Simulation summary

Q: What does HSE06 on r²SCAN geometries give for an O atom (bonded to 3 Ga; 3.13 Å from the defect) at interstitial H (charge +1; as a hydroxyl; nearest metals Ga at 2.3 Å, Ga at 2.4 Å, Ga at 2.5 Å, In at 3.1 Å and In at 3.2 Å) in a-In-Ga-O (cation ratio In:Ga = 1:5) (remark: such values missed their lab check; a learned potential made the glass)?
A: The ¹⁷O C_Q is 4.97 MHz.

Task: estimate the DFT-r2SCAN result for an O atom (neighbours Ga at 1.80 Å (which has 4 O), In at 2.15 Å (5 O), In at 2.19 Å (5 O); 2.53 Å from the defect) at an O vacancy holding one H (charge +1; as H on metal; the missing O was bonded to 1 In, 2 Ga and 1 Zn; nearest metals Ga at 1.8 Å, Zn at 2.0 Å, Ga at 2.3 Å, In at 2.6 Å and In at 3.3 Å) in amorphous mixed oxide of indium, gallium and zinc in the atomic proportions 2:1:3 (remark: such values missed their lab check; a learned potential made the glass).
Answer: ¹⁷O C_Q 5.61 MHz and EFG tensor asymmetry 0.47

Task: estimate the r²SCAN with semicore states result for an O atom (bonded to 3 In at 2.04 to 2.06 Å) in a-In2O3 (defect-free, quenched sample 3) (remark: such values missed their lab check; a learned potential made the glass).
Answer: ¹⁷O C_Q 4.89 MHz

Task: estimate the DFT-r2SCAN result for an O atom (bonded to 1 In, 1 Ga and 1 Zn; 3.84 Å from the defect) at interstitial H (charge +1; as a hydroxyl; nearest metals Zn at 2.3 Å, Zn at 2.3 Å, Zn at 2.6 Å, Zn at 2.6 Å and In at 2.8 Å) in a-InGaZnO4 (remark: such values missed their lab check; a learned potential made the glass; the sign means little, as η is near 1).
Answer: ¹⁷O C_Q 4.45 MHz and EFG tensor asymmetry 0.91

Q: What does HSE06 on r²SCAN geometries give for an O atom (bonded to 4 Zn at 1.91 to 1.97 Å) in amorphous mixed oxide of indium, gallium and zinc in the atomic proportions 4:2:3 (defect-free, quenched sample 2) (remark: such values missed their lab check; a learned potential made the glass)?
A: The ¹⁷O C_Q is -1.77 MHz.

Task: estimate the DFT-r2SCAN result for an O atom (bonded to 3 Ga; 3.95 Å from the defect) at an O vacancy (charge 0; the missing O was bonded to 2 Ga and 2 Zn; nearest metals Zn at 1.6 Å, Ga at 1.6 Å, Zn at 2.2 Å, Ga at 2.3 Å and Ga at 3.2 Å) in a-Ga-Zn-O (cation ratio Ga:Zn = 5:1) (remark: such values missed their lab check; a learned potential made the glass; the sign means little, as η is near 1).
Answer: ¹⁷O C_Q 4.05 MHz and EFG tensor asymmetry 0.90

Task: estimate the LAK on r²SCAN geometries result for an O atom (bonded to 1 In and 3 Zn at 2.00 to 2.08 Å) in a-In-Zn-O (cation ratio In:Zn = 1:5) (defect-free, quenched sample 2) (remark: such values missed their lab check; a learned potential made the glass).
Answer: ¹⁷O C_Q 1.61 MHz

Task: estimate the HSE06 on r²SCAN geometries result for an O atom (bonded to 4 Zn at 1.93 to 2.04 Å) in amorphous mixed oxide of indium, gallium and zinc in the atomic proportions 1:1:2 (defect-free, quenched sample 5) (remark: such values missed their lab check; a learned potential made the glass).
Answer: ¹⁷O C_Q 1.61 MHz